triclinic C₁₂H₁₂N₂O₈U in #2 | HSE06 | calculated band gap 4.01 eV